crystal, symmetry, theory, remark, result
AlMnSi, No. 107, HSE06, -, calculated electronic band gap 2.09 eV
Sc2NiAl, P4/mmm, PET-OMat-S (machine-learned potential), -, Hill-averaged shear modulus GH 43.76 GPa; Young's modulus (Voigt–Reuss–Hill average) 112.6 GPa; C11 145.3 GPa; C12 53.82 GPa; C13 74.15 GPa; C33 100.3 GPa
CdPt, No. 129, optB88-vdW, doubtful, average electron speed at the Fermi level 6.682 10⁵ m/s
Hg3Zn2Se5, R3m, PET-MAD-S 1.6 (machine-learned potential), -, V/N 26.8 Å3/atom